Calculated properties

harmonic transition-state theory on optB88-vdW//rev-vdW-DF2 gives Rh(acac)2(ad) → Rh(acac)(ad) + acac(ad) on the (100) face of rhodium (acac: acetylacetonate) (remark: the same calculation in rev-vdW-DF2 missed its lab check on barriers; DFT didn't follow the whole path) a log10 of the forward rate constant in s⁻¹ (200 °C) of 6.4, a log10 of the forward rate constant in s⁻¹ (300 °C) of 7.7, a log10 of the forward rate constant in s⁻¹ (400 °C) of 8.7 and a log10 of the backward rate constant in s⁻¹ (300 °C, per site at unit coverages) of 6.1.

harmonic transition-state theory on r2SCAN+rVV10//rev-vdW-DF2 predicts that the loss of one O atom from adsorbed MoOCl₄ to the Mo(321) surface, leaving MoCl₄* and O*, at a CO precoverage of 7.2 per nm² (1.11 nm² cell) (remark: the same calculation in rev-vdW-DF2 missed its lab check on clean surfaces' barriers; the layer rearranges into a higher form than its reference, and a lower one may exist; it may split as it lands; the saddle has no imaginary mode on a rigid slab; may be too fast, as any rise to the separated fragments isn't counted; further bonds break past the saddle) has a log10 of the forward rate constant in s⁻¹ (200 °C) of 10.2, a log10 of the forward rate constant in s⁻¹ (300 °C) of 10.6 and a log10 of the forward rate constant in s⁻¹ (400 °C) of 10.9.